Dy2O3 (space group Ia-3), interstitial Cr / DD-RSH-CAM (remark: a lower state may be missing; this method missed its lab check on levels) / emission width at 300 K (hole capture at charge +2) 0.84 eV
MgSe2Zn (space group P-4m2), Mn interstitial, chemically ordered alloy / DD-RSH-CAM (remark: a lower state may be missing; this method missed its lab check on levels) / emission width at 300 K (hole capture at charge +1) 0.57 eV
luzonite AlAs4Ga3 (space group P-43m), substitutional Ta impurity at the Ga site, chemically ordered alloy / DD-RSH-CAM / emission width at 300 K (electron capture at charge +1) 0.19 eV
zinc-blende SZn, substitutional Pt impurity at the Zn site / DD-RSH-CAM (remark: a charge may not be stable) / emission width at 300 K (hole capture at charge -1) 0.47 eV
S3SeZn4 (space group P-43m), substitutional Rh impurity at the Zn site, chemically ordered alloy / DD-RSH-CAM / emission width at 300 K (hole capture at charge -1) 0.37 eV
orthorhombic S3Sb2, substitutional Ta impurity at the Sb site, Wyckoff position 4c, coordinated by 5 S at an average distance of 2.70 Å / DD-RSH-CAM (remark: a lower state may be missing) / emission width at 300 K (hole capture at charge +1) 0.32 eV
AlAs8Ga7 (space group F-43m), substitutional C impurity at the Ga site, atomically ordered alloy, substitution at the 4a Wyckoff site, 4 neighbouring As atoms, average site–As distance 2.46 Å / DD-RSH-CAM (remark: this method missed its lab check on levels) / emission width at 300 K (hole capture at charge 0) 0.20 eV
Al3As4In (space group P-43m), Ti interstitial, chemically ordered alloy / HSE06 (remark: a lower state may be missing; this method missed its lab check on levels) / emission width at 300 K (electron capture at charge +2) 0.22 eV
ZrSiO4 (space group I41/amd), interstitial Mo / DD-RSH-CAM (remark: a lower state may be missing; this method missed its lab check on levels) / emission width at 300 K (hole capture at charge +2) 0.72 eV
YAG (Y3Al5O12) (space group Ia-3d), Li on Y's site / HSE06 / emission width at 300 K (electron capture at charge -1) 0.74 eV
inverse spinel O4SnZn2 (space group P4122), substitutional La impurity at the Sn site / DD-RSH-CAM (remark: a charge may not be stable; this method missed its lab check on levels) / emission width at 300 K (electron capture at charge 0) 0.67 eV
Al7GaN8 (space group Cm), substitutional Er impurity at the Al site, atomically ordered alloy, substitution at the 2a Wyckoff site, 4 neighbouring N atoms, average site–N distance 1.90 Å / DD-RSH-CAM / emission width at 300 K (electron capture at charge +1) 0.58 eV
InAlP2 (space group P-4m2), interstitial Pt / HSE06 (remark: a lower state may be missing; this method missed its lab check on levels) / emission width at 300 K (electron capture at charge +1) 0.35 eV
HfO4Si (space group I41/amd), substitutional Re impurity at the Hf site / HSE06 / emission width at 300 K (electron capture at charge +1) 0.89 eV
ScAl7N8 (space group Cm), K on Al's site, an ordered alloy, on the 2a site with 4 N neighbours at a mean 1.91 Å / DD-RSH-CAM (remark: a lower state may be missing) / emission width at 300 K (electron capture at charge -1) 0.64 eV
α-Ga2O3, substitutional Be impurity at the Ga site / DD-RSH-CAM (remark: a charge may not be stable; this method missed its lab check on levels) / emission width at 300 K (electron capture at charge 0) 0.75 eV
rutile GeO2 (space group P42/mnm), Mn on Ge's site / DD-RSH-CAM (remark: this method missed its lab check on levels) / emission width at 300 K (electron capture at charge 0) 0.84 eV
Al3InP4 (space group P-43m), W interstitial, chemically ordered alloy / DD-RSH-CAM (remark: a lower state may be missing; this method missed its lab check on levels) / emission width at 300 K (hole capture at charge 0) 0.24 eV
MgSe8Zn7 (space group F-43m), substitutional As impurity at the Mg site, chemically ordered alloy / DD-RSH-CAM / emission width at 300 K (hole capture at charge 0) 0.51 eV
MgO2Zn (space group Pmc21), substitutional Ni impurity at the Zn site, chemically ordered alloy / HSE06 (remark: this method missed its lab check on levels) / emission width at 300 K (electron capture at charge +1) 0.74 eV